Stillinger-Weber (force field) run on ordered Cd0.6Zn0.4S0.4Se0.6 [Cm] finished: cell volume per atom = 24.5 A^3/atom
r2SCAN meta-GGA run on iron disilicide [P4/mmm], neutral N_i defect, supercell of 24 atoms finished: electronic DOS in a window of about ±0.4 eV centered on the Fermi energy = 0.312 states/eV per atom
r2SCAN+D3(BJ) run on ordered Sb2Se0.5Te2.5 [C2/m], 2D form, 2-layer finished: E_vac − E_VBM = 4.86 eV
DFT (PBEsol) run on Zn6P3I2Cl, sheet (remark: doubtful: the cell and its end members may not have kept one structure) finished: E_mix (reference: Zn2PI and Zn2PCl sheets of the same type) = -8.632 meV atom⁻¹
PW91 run on MgBC [P-6m2], (11-20) facet, d_slab = 7.1 Å finished: electronic DOS in a window of about ±0.2 eV centered on the Fermi energy = 0.193 states/eV per atom
DFT (PBEsol) run on Ta2VC3 [Immm] finished: a-axis lattice constant = 3.079 Å, b-axis length = 4.362 Å, unit cell dimension c = 9.213 Å, crystal density = 12.05 g/cm³, avg. NN distance rNN = 2.154 Å, shortest interatomic contact = 2.142 Å
DFT (PBE) run on C49 zirconium disilicide, (001) facet, d_slab = 9.2 Å finished: avg. NN distance rNN = 2.540 Å, distance between the top and bottom atomic planes of the slab = 7.605 Å, shortest interatomic contact = 2.371 Å
r2SCAN meta-GGA run on La3YTa2Nb2O16 [C2] finished: mean interatomic distance between lanthanum and its 8 nearest neighbouring atoms = 2.492 Å, mean interatomic distance between yttrium and its 8 nearest neighbouring atoms = 2.406 Å
PET-MAD-S 1.6 (machine-learned potential) run on Hf2TiN3 [P-3m1] finished: ΔEf = -1.93 eV atom⁻¹
r2SCAN meta-GGA run on 4H-silicon carbide, (10-10) facet, H-capped slab of thickness 10.7 Å finished: conduction band minimum below the vacuum level = 2.22 eV
PBE+D3(BJ) run on ordered In0.5Al0.5BSb2 [Cm], (010) facet, d_slab = 4.0 Å (remark: doubtful: it includes the strain energy of another functional's geometry) finished: surface formation energy = 0.49 J/m2
PBE0 run on zinc-blende germanium carbide finished: theoretical E_gap = 3.32 eV
DFT (PBE) run on Mg2SnZnO4 [I4mm], (110) surface, 10.9 Å film finished: theoretical direct band gap = 1.756 eV
DFT (PBE) run on Au [Fm-3m], Ag substituting for Au, 1 in 27 (remark: doubtful: it includes the strain energy of another functional's geometry) finished: substitution energy E_sub = -0.16 eV
DFT (PBE) run on CoAg [P-6m2], (11-20) facet, d_slab = 5.4 Å (remark: doubtful) finished: avg. NN distance rNN = 2.463 Å, shortest interatomic contact = 2.250 Å
DFT (PBE) run on AgCd [P-6m2], (11-20) facet, d_slab = 7.5 Å finished: work function Φ = 4.06 eV
DFT (PBE) run on Ba3AlNbO7 [I4mm], neutral Ba_i defect, 24-atom cell, μi = μi(pure element) (remark: doubtful: it includes the strain energy of another functional's geometry) finished: defect formation energy = 6.03 eV
r2SCAN meta-GGA run on ordered PdPtGe0.5Si1.5 [Pm], neutral V_Pd defect (next to 2 Ge, 4 Pt and 4 Si), supercell of 32 atoms finished: electronic DOS in a window of about ±0.4 eV centered on the Fermi energy = 0.264 states/eV per atom
DFT (PBEsol) run on GeSi5N8 [I-4], Al substituting for Si (site 1 of 2), 1 in 10 finished: a-axis lattice constant = 6.538 Å, unit cell dimension c = 6.570 Å, mean dopant–neighbour distance over the 4 closest atoms = 1.859 Å, volumetric strain based on volume per atom = 1.518 %
PBE0@PBE run on GaInO3 [R-3], (0001) surface, 4.7 Å film finished: conduction band minimum below the vacuum level = 3.27 eV
HSE06@PBE run on boron nitride [P-6m2], 2D form, 2-layer (remark: doubtful) finished: E_vac − E_VBM = 6.68 eV
r2SCAN+rVV10 run on MnFeAlGaF10 [Cm] finished: theoretical E_gap = 1.53 eV
DFT (PBEsol) run on ScInGa2O6 [P-3m1] finished: static k value = 17.9
DFT (PBE) run on AgAl4 [P-6m2], Pb_Ag defect, with 16.7% lead finished: electronic DOS in a window of about ±0.4 eV centered on the Fermi energy = 0.369 states/eV per atom
r2SCAN meta-GGA run on chromium trifluoride [R-3c] finished: theoretical E_gap = 2.36 eV
DFT-LDA run on zinc-blende SnC [F-43m], (110) surface, 8.9 Å film, hydrogen-capped finished: conduction band minimum below the vacuum level = 2.94 eV
HSE06@PBE run on Na3HF2 [C2/m], (100) facet, d_slab = 10.0 Å finished: conduction band minimum below the vacuum level = 0.85 eV
DFT-LDA run on quartz-type germanium oxide, (0001) facet, d_slab = 5.7 Å finished: E_vac − E_VBM = 8.52 eV
r2SCAN meta-GGA run on FeTeSe [Pmn21] finished: theoretical E_gap = 0.61 eV
DFT-LDA run on ZrGeTe [P4/nmm], (100) facet, d_slab = 15.5 Å (remark: doubtful: it includes the strain energy of another functional's geometry) finished: surface formation energy = 1.46 J/m2
PET-OMat-S (machine-learned potential) run on Na5Cl3I2 [C2/m] finished: G_Hill = 10.51 GPa, VRH-averaged elastic modulus E = 26.36 GPa
r2SCAN+D3(BJ) run on rock-salt sodium fluoride [Fm-3m] finished: bulk modulus B = 57 GPa [experimental value: bulk modulus = 46.7 GPa (villiaumite, piston-cylinder compression)]